Computed values

| Compound | Symmetry | System | Theory | Remark | Result |
|---|---|---|---|---|---|
| RbClF | I4/mmm, no. 139 | - | r²SCAN | - | volume 24.7 Å³/atom |
| Cs2PuBr6 | P-3m1, no. 164 | - | TM | - | largest spin moment on one atom 4.395 μB |
| NbRuMo4 | P3m1, no. 156 | - | PET-MAD-S 1.6 (machine-learned potential) | - | shear modulus (Hill average) 78.99 GPa; Young's modulus (Hill average) 206.1 GPa; elastic constant C11 277.2 GPa; elastic constant C12 123.0 GPa; elastic constant C13 130.8 GPa; elastic constant C33 256.9 GPa |
| AgInGa | Ima2, no. 46 | - | r²SCAN | - | formation energy 0.04 eV/atom |
| Nb4Ru | I4/m, no. 87 | - | r²SCAN | - | formation energy -0.20 eV/atom |
| MgTeO4 | I-4, no. 82 | - | GGA-PBEsol | - | bulk modulus 10 GPa |
| CaAuB | P-6m2, no. 187 | on the lattice of CaIrB | r²SCAN | - | mean distance to the nearest neighbour 2.400 Å; mean distance from the Au site to its 3 nearest neighbours 2.066 Å |
| Mg4Te3S | P-43m, no. 215 | - | vdW-DF3-opt2 | - | volume 30.6 Å³/atom |
| PbCdSn2Te2Se2 | Pmmm, no. 47 | - | r²SCAN | - | formation energy -0.40 eV/atom |
| TiV2Sb | P42/mmc | - | GGA-PBEsol | without LO-TO splitting | highest zone-center phonon frequency 317 cm-1 |
| YC2 | Fmmm | - | DFT-LDA | - | density of states within about 0.4 eV of the Fermi level 0.270 states/eV per atom |
| CsNaLiSb | R3m | - | r²SCAN | - | volume 38.7 Å³/atom |